Computed values

Q: What does DFT-PBEsol give for Ni6In2C (space group Fm-3m)?
A: The mean density of states in a window of roughly ±0.4 eV centred on E<sub>F</sub> is 0.528 states/eV per atom.

Task: estimate the optB88-vdW result for the neutral Zn vacancy (6-fold site) in intermetallic Sr<sub>3</sub>Zn<sub>8</sub>Ga<sub>3</sub> (space group P-1, no. 2) (28-site supercell).
Answer: mean density of states in a window of roughly ±0.4 eV centred on E<sub>F</sub> 0.448 states/eV per atom

Q: What does optB88-vdW give for 2H-niobium disulphide (space group P6<sub>3</sub>/mmc, no. 194)?
A: The mean density of states in a window of roughly ±0.4 eV centred on E<sub>F</sub> is 0.719 states/eV per atom.

Q: What does N12 give for a neutral C interstitial in intermetallic TaRhNi<sub>2</sub> (space group Amm2, no. 38) (32-site supercell)?
A: The mean density of states in a window of roughly ±0.4 eV centred on E<sub>F</sub> is 0.518 states/eV per atom.

Q: What does hybrid DFT (HSE06) give for Mg substituting for Ag (site 1 of 2) in Pt5Ag3 (space group C2/m) (1 in 9)?
A: The mean density of states in a window of roughly ±0.4 eV centred on E<sub>F</sub> is 0.568 states/eV per atom.

Task: estimate the DFT (r2SCAN) result for the neutral Ag vacancy (site 3 of 3) in intermetallic Sc<sub>6</sub>Ag<sub>5</sub>Bi (space group Immm, no. 71) (24-site supercell).
Answer: mean density of states in a window of roughly ±0.4 eV centred on E<sub>F</sub> 0.938 states/eV per atom

Q: What does OFR2 give for V4Cr3Ru (space group Pmmm)?
A: The mean density of states in a window of roughly ±0.4 eV centred on E<sub>F</sub> is 0.686 states/eV per atom.

Q: What does DFT-PBEsol give for a neutral Si antisite on the Pt site (next to 4 Si) in Sc<sub>3</sub>Pt<sub>7</sub>Si<sub>4</sub> (scandium platinum silicide) (space group P-1, no. 2) (28-site supercell)?
A: The mean density of states in a window of roughly ±0.4 eV centred on E<sub>F</sub> is 0.453 states/eV per atom.